DFT results

1. Y6CoBr10 in P-1: HSE06 computed electronic band gap 0.69 eV
2. BaUSi$_2$O$_8$ in No. 63, Ga$_{Si}$ defect, 1 of 4 replaced: r2SCAN substitutional energy 5.87 eV
3. bcc Fe, Sc$_{Fe}$ defect, 1 of 32 replaced: OFR2 density of states within about 0.4 eV of the Fermi energy 1.118 states/eV per atom, DOS spin polarization near E$_F$ -2.65 %, total spin magnetic moment of the cell 70.59 μB, maximum atom-resolved spin moment 2.403 μB
4. TeSe5 in C2, (100) surface, 15.8 Å film: HSE06@PBE EA 4.96 eV
5. Fe$_5$Co$_4$Ge in No. 12, (100) slab, 11.5 Å slab: PET-OMat-S (machine-learned potential) E$_{surf}$ 2.74 J/m2
6. Al$_6$AsSb$_5$ in No. 5, (100) slab, 6.4 Å slab: PET-MAD-S 1.6 (machine-learned potential) E$_{surf}$ 0.67 J/m2
7. VGaO$_3$ in No. 63, (110) slab, 9.0 Å slab: LDA+U (remark: not the ground state) EA 4.73 eV
8. Sc$_8$In$_4$Al$_4$ON$_{15}$ in No. 160: HSE06 computed maximum gap around the Fermi energy 1.876 eV, computed E$_{gap}$ (HOMO-LUMO) 0.000 eV
9. BaRu2Ge2 in Fddd: r²SCAN+SOC (remark: doubtful: it includes the strain energy of another functional's geometry) enthalpy of formation -0.54 eV atom⁻¹
10. ZrNbO$_4$ in No. 12: r2SCAN volume 14.0 A^3/atom
11. orthorhombic Al2MnO8W (010) in Cmmm, 9.7 Å film: AM05 magnetic moment per atom 0.25 μ_B/atom
12. Mg$_2$Y$_3$In in No. 123, (110) slab, 5.3 Å slab: r2SCAN electron work function 3.65 eV
13. Zr5Ti3Se8 in Cm: LDA (remark: doubtful: it includes the strain energy of another functional's geometry) enthalpy of formation -1.31 eV atom⁻¹
14. FrLi$_2$As in No. 59, (010) slab, 14.1 Å slab: HISS EA 1.77 eV
15. B2 MnPd in No. 221, Re$_{Mn}$ defect, 1 of 16 replaced: r2SCAN lattice constant a 3.109 angstrom, average distance from the impurity site to the 8 nearest atoms 2.730 angstrom, relative change in volume per atom 0.096 %
16. CrPO5, N substituting for P in a sheet, 1 in 4: HSE06 E$_{vac}$ − E$_{VBM}$ 8.74 eV
17. MnIr4 in I4/m, (001) surface, 3.8 Å film: PBEsol (remark: not the ground state; doubtful) density of states within about 0.2 eV of the Fermi energy 1.529 states/eV per atom, DOS spin polarization near E$_F$ 2.68 %
18. MgYAl in No. 189: r2SCAN enthalpy of formation -0.38 eV atom⁻¹
19. CdZn$_3$S$_2$Se$_2$ in No. 115: r2SCAN lattice constant a 3.983 angstrom, cell parameter along the c axis 11.36 angstrom
20. Mo$_5$S$_7$SeTe$_2$ in No. 8, sheet, 1L: rev-vdW-DF2 computed direct band gap 1.544 eV
21. In$_2$AlGa$_3$N$_2$As$_4$ in No. 1: PET-OMat-S (machine-learned potential) enthalpy of formation -0.20 eV atom⁻¹
22. L12 TiPt3 in Pm-3m, Pd substituting for Ti, 1 in 8: r2SCAN lattice constant a 3.920 angstrom, average distance from the impurity site to the 12 nearest atoms 2.811 angstrom, relative change in volume per atom -0.062 %
23. KIrS2, (11-20) film, about 11 Å thick (on the ordered crystal's own axes), with Cs for the outermost K: WC computed electronic band gap 0.37 eV
24. Ge$_3$Si$_4$ in No. 166, Vac$_{Si}^{×}$ defect (site 4 of 4), 42-atom supercell, Si-rich conditions: LDA (remark: doubtful: it includes the strain energy of another functional's geometry) energy of formation 2.81 eV